Simulation summary

LaLuO2Cl2 in Imma
functional: SevenNet-l3i5 (machine-learned potential)
remark: doubtful: the cell and its end members may not have kept one structure
energy of mixing from LaOCl and LuOCl in the P4/nmm structure: 20.63 meV/atom